{"compound": "boron antimonide (BSb)", "system": "2D sheet", "method": "PBE", "mean distance to the nearest neighbour [Å]": 2.149, "height between the outermost atoms [Å]": 0.000, "lattice constant a [Å]": 3.722, "mean distance from the Sb site to its 3 nearest neighbours [Å]": 2.149}
{"compound": "HfNb2N3", "space_group": "P-3m1", "system": "on the lattice of HfZr2N3", "method": "PBEsol", "mean distance to the nearest neighbour [Å]": 2.259, "mean distance from the Nb site to its 6 nearest neighbours [Å]": 2.269}
{"compound": "LaY2LuO6", "space_group": "Pm", "system": "+2.25% shear strain between [001] and [010]", "method": "PBEsol", "mean distance to the nearest neighbour [Å]": 2.246, "shortest distance from La to its first shell of neighbours [Å]": 2.295, "longest distance from La to its first shell of neighbours [Å]": 2.745}
{"compound": "InGaN2", "space_group": "Cm, No. 8", "system": "+1.5% [010] uniaxial strain, lateral dimensions fixed", "method": "PBE", "mean distance to the nearest neighbour [Å]": 2.027, "shortest distance from Ga to its first shell of neighbours [Å]": 1.966, "longest distance from Ga to its first shell of neighbours [Å]": 2.047}